Calculated properties

* breaking of the Si–O linkage by the HF₂⁻ ion in water for phosphosilicate glass modeled as the SiF₃-OPO(OH)₂ cluster, associative attack at 1 molar etchant, with 3 more water molecules included explicitly: r2SCAN-D4/SMD//B3LYP-D4 (remark: this method missed its lab check) G(INT3, adduct) − G(separated reactants) at 25 °C -91.9 kJ mol⁻¹, G_rel of TS4 (Si-O scission, H transfer, T = 25 °C, isolated reactants as zero) -60.0 kJ mol⁻¹, Gibbs free energy of the fourth intermediate (adduct) relative to the separated reactants at 25 °C -83.8 kJ mol⁻¹, Gibbs energy of the fifth transition state relative to the separated reactants (Si-F forms and H transfer, 25 °C) -56.1 kJ/mol, Gibbs free energy at 25 °C of adduct intermediate Int5 referenced to the infinitely separated reactants -113.2 kJ mol⁻¹, relative free energy of TS6 (Si-O scission, 25 °C, isolated reactants = 0) -85.6 kJ mol⁻¹
* the aqueous cleavage of the Si-O bond of SiF3-OSi(OH)3 (a cluster model of SiO2) by acid hydrolysis with H3O⁺, 3 further explicit waters, etchant at 1 mol/L, associative path: LC-ωPBE-D3(BJ)/SMD//B3LYP-D4 (remark: this method missed its lab check; probably too high, as the hydronium must stay beside the bond) G(INT3, adduct) − G(separated reactants) at 25 °C 61.0 kJ mol⁻¹, relative Gibbs energy of TS4 (Si-O bond breaking, 25 °C, separated reactants set to zero) 72.7 kJ mol⁻¹, Gibbs energy ΔG of the post-reactive complex relative to the reactants at infinite separation (25 °C) 52.6 kJ mol⁻¹
* the aqueous cleavage of the Si-N bond of Si(OH)-NH at a corner of the cage Si4(NH)6, whose other corners bear H (a cluster model of silicon nitride) by water (helped by H3PO4), 3 further explicit waters, etchant at 1 mol/L, associative path: ωB97M-V/SMD//B3LYP-D4 (remark: this method missed its lab check) G(INT3, adduct) − G(separated reactants) at 25 °C -16.8 kJ mol⁻¹, Gibbs energy ΔG of the 2-fold H-transfer transition state TS4 referenced to the separate reactants at 25 °C -10.5 kJ mol⁻¹, Gibbs free energy of the fourth intermediate (adduct) relative to the separated reactants at 25 °C -25.0 kJ mol⁻¹, Gibbs free energy at 25 °C of adduct intermediate Int5 referenced to the infinitely separated reactants -15.0 kJ mol⁻¹, Gibbs energy ΔG of the post-reactive complex relative to the reactants at infinite separation (25 °C) -108.5 kJ mol⁻¹
* aqueous cleavage of the Si-N bond of SiF2-NH in the ring SiF2NH(SiH2NH)2 (a cluster model of silicon nitride) by F⁻, associative attack at 1 molar etchant, with 3 more water molecules included explicitly: ωB97M-V/SMD//B3LYP-D4 (remark: this method missed its lab check) G(INT3, adduct) − G(separated reactants) at 25 °C -0.3 kJ mol⁻¹, relative Gibbs energy of TS4 (Si-N bond breaking, 25 °C, separated reactants set to zero) 3.0 kJ mol⁻¹, Gibbs energy ΔG of the post-reactive complex relative to the reactants at infinite separation (25 °C) -44.1 kJ mol⁻¹